First-principles data

DFT (r2SCAN) run on ordered In0.5Ga0.5P (11-20) surface (P3m1), 10.0 Å thick film finished: ionization potential (IP) = 5.51 eV
PBE+D3(BJ) run on Cd5ZnO6 (P-3m1), neutral oxygen vacancy (site 3 of 3), supercell of 36 atoms finished: net spin magnetic moment per cell = 0.092 Bohr magnetons, highest spin moment of any atom = 0.016 Bohr magnetons
DFT-PBE run on Ga3Al2NP4 (R3m), (11-20) surface, 3.7 Å film finished: ionization potential (IP) = 5.88 eV
DFT-PBE run on MgCdZnO3 (11-20) surface (P3m1), 10.1 Å thick film finished: ionization potential (IP) = 5.58 eV
DFT-PBE run on TiPtSe3Te, sheet (remark: doubtful) finished: density of states N(E) averaged over approximately EF ± 0.4 eV = 0.228 states/eV per atom
PET-OMat-S (machine-learned potential) run on HfNbAlC (P-3m1), Zr substituting for Hf, 1 in 8 finished: energy of substitution = 0.09 eV
DFT-PBEsol run on Hf2CSn MAX phase, neutral tin on the hafnium site, supercell of 32 atoms finished: density of states N(E) averaged over approximately EF ± 0.4 eV = 0.346 states/eV per atom
DFT (r2SCAN) run on ordered Hf0.5Zr0.5O2 (Cmmm) finished: formation energy = -3.81 eV atom⁻¹
HSE06@PBE run on HfSiO4 (F-43m) finished: calculated bandgap energy = 6.35 eV [measured: HfSiO4 (amorphous): band gap 6.0 eV]
DFT-PBE run on In3GaO6 (R3), neutral Ga vacancy, 40-atom cell, from the pure elements finished: defect formation energy = 9.09 eV
DFT-PBEsol run on ordered Ge0.0625Si0.9375 (P3m1), magnesium substitutional on silicon (site 1 of 15), 1 of 45 replaced finished: length of lattice vector a = 3.845 Å, cell parameter along the c axis = 25.60 Å, mean distance between the dopant and its 4 nearest neighbours = 2.566 Å, volumetric strain based on volume per atom = 1.068 %
rigid-ion Morse (force field) run on SrCaTi2O6 (P4/mmm) finished: atomic volume = 11.7 Å^3/atom
DFT-PBEsol run on Ba2ZrHfO6 (Fm-3m) finished: atomic volume = 14.4 Å^3/atom
DFT (r2SCAN) run on In2AlP2Sb (0 1 0) surface (Imm2), 10.6 Å thick film finished: electron affinity = 4.21 eV
Stillinger-Weber (force field) run on ordered ZnSe0.75S0.25 (Cm) finished: atomic volume = 22.1 Å^3/atom
DFT (r2SCAN) run on cubic Li3Bi (Fm-3m), tellurium substitutional on bismuth, 1 of 8 replaced (remark: doubtful) finished: mean distance between the dopant and its 8 nearest neighbours = 2.919 Å